Calculations on an O atom (bonded to C, and to Ti of the surface) of intact adsorbed butanal on hydroxylated anatase TiO$_2$ (001) facet with 4.7 singly coordinated OH groups per nm² (adsorbed at an areal density of 0.78/nm²) with r2SCAN ΔSCF on r2SCAN+rVV10 geometries (remark: not checked against measurements; the real surface's full reconstruction is left out; at best metastable, as a reacted form is lower; a bond of the surface opens) yield a core-level O 1s binding-energy shift (relative to O bonded to C in gaseous butanal) of -1.22 eV, an initial-state part of the O 1s shift (relative to O bonded to C in gaseous butanal) of 1.18 eV and a final-state (screening) part of the O 1s shift (relative to O bonded to C in gaseous butanal) of -2.40 eV.
Calculations on an O atom (bonded to 3 Al at 1.76 to 1.83 Å; 2.5 Å from the defect's centre; 3.8 Å into the amorphous Al2O3 from the other interface) at an O vacancy (charge +2; 5.1 Å into the amorphous Al2O3 from the interface) in a stack of amorphous HfO2 on amorphous Al2O3 with r2SCAN ΔSCF on HSE06 geometries (remark: atoms' shifts narrowly missed their lab check; one small model of the interface; includes a wider rearrangement of the stack) yield an O 1s CLS vs. mean BE inside defect-free a-Al$_2$O$_3$ of 0.46 eV.
With r2SCAN ΔSCF, we obtain for the strontium-silicon pair (Sr$_\text{Hf}$–Si$_\text{Hf}$) in ordered Hf$_{0.5}$Zr$_{0.5}$O$_2$ (Pc, #7) (polar orthorhombic phase, Hf and Zr in alternate (001) planes, charge -2, atom: O with 1 Si at 1.66 Å, 1 Zr at 2.16 Å and 1 Sr at 2.46 Å, 1.7 Å from the defect) (remark: such values missed their lab check) an O 1s core-level shift relative to the same site in the perfect crystal of 0.16 eV, an O 1s core-level binding energy shift relative to the average over O sites in the perfect crystal of -0.06 eV, an initial-state term of ΔE$_B$(O 1s) (defective minus perfect crystal, same site) of -0.22 eV and a final-state term of the O 1s CLS (referenced to the equivalent site in the defect-free bulk) of 0.38 eV.
Calculations on an O atom (neighbours Ga at 1.85 Å (which has 4 O), Ga at 1.90 Å (5 O), In at 2.12 Å (6 O); 3.77 Å from the defect) at an O vacancy (charge +2; the missing O was bonded to 2 Ga and 1 Zn; nearest metals Zn at 2.0 Å, Ga at 2.4 Å, Ga at 3.0 Å, Zn at 3.5 Å and In at 3.6 Å) in amorphous In-Ga-Zn oxide (In:Ga:Zn = 1:4:1) with LAK ΔSCF on r2SCAN geometries (remark: not checked against measurements; a learned potential made the glass; without the cell's charged background, about 0.2 eV higher per unit of positive charge) yield an O 1s BE shift vs. mean O BE of the defect-free film of -0.48 eV.